DFT results

r2SCAN on HSE06 geometries predicts that a N–Cl defect pair (NO–ClO) in monoclinic ZrO2 (charge -1, spin 1/2, on the O site with 4 Zr at a mean 2.21 Å and the O site with 3 Zr at a mean 2.09 Å, about C1 symmetry, nucleus: Zr with 7 O at 2.04 to 2.31 Å, 3.27 Å from the atom with the most spin) (remark: not checked against measurements) has a quadrupole interaction constant eQV_zz/h for zirconium-91 of -20.1 MHz. DD-PBE0 on HSE06 geometries predicts that N on O's site next to Y on Zr's site in ZrSiO4 (I41/amd) (charge 0, spin 1, about Cs symmetry, nucleus: Zr with 7 O at 2.06 to 2.30 Å and 1 N at 2.26 Å, 2.26 Å from the atom with the most spin) has a quadrupole interaction constant eQV_zz/h for zirconium-91 of -16.0 MHz and a Voronoi atomic spin population ρ of -0.018 electrons. DD-PBE0 on HSE06 geometries predicts that a vacancy–Ga defect pair (VO–GaHf) in ordered Hf0.5Zr0.5O2 (Pc, no. 7) (polar orthorhombic phase, Hf and Zr in alternate (001) planes, charge -2, spin 1/2, on the O site with 2 Hf and 1 Zr at a mean 2.11 Å, about C1 symmetry, nucleus: Zr with 7 O at 2.05 to 2.30 Å, with the most spin) (remark: not checked against measurements) has a quadrupole interaction constant eQV_zz/h for zirconium-91 of 24.9 MHz. DD-PBE0 on HSE06 geometries predicts that a Zr–Sn defect pair (ZrHf–SnHf) in monoclinic HfO2 (charge -1, spin 1/2, about C1 symmetry, nucleus: Zr with 7 O at 2.02 to 2.27 Å, part of the defect, 3.87 Å from the atom with the most spin) (remark: this charge is never the stable one) has a quadrupole interaction constant eQV_zz/h for zirconium-91 of -26.8 MHz and a Voronoi atomic spin population ρ of 0.017 electrons. DD-PBE0 on HSE06 geometries predicts that a Zr–Zr defect pair (ZrAl–ZrAl) in wurtzite AlN (P6_3mc, no. 186) (charge -1, spin 1/2, about Cs symmetry, nucleus: Zr with 5 N at 2.10 to 2.79 Å, part of the defect, 2.79 Å from the atom with the most spin) (remark: not checked against measurements) has a quadrupole interaction constant eQV_zz/h for zirconium-91 of -27.7 MHz. PBEsol on HSE06 geometries gives Zr on C's site in C (Fd-3m) (charge +1, spin 1/2, about Cs symmetry, nucleus: Zr with 12 C at 1.90 to 2.65 Å, part of the defect, 1.9 Å from the atom with the most spin) a quadrupole interaction constant eQV_zz/h for zirconium-91 of 25.3 MHz and a Voronoi atomic spin population ρ of 0.157 electrons. HSE06 predicts that a H–Zr defect pair (H(i)–Zr(Y)) in bixbyite Y2O3 (charge -1, spin 1/2, on the Y site with 6 O at a mean 2.28 Å, about C1 symmetry, nucleus: Zr with 6 O at 2.15 to 2.26 Å, part of the defect and with the most spin) (remark: not checked against measurements) has a quadrupole interaction constant eQV_zz/h for zirconium-91 of -33.3 MHz and a η_EFG of 0.48.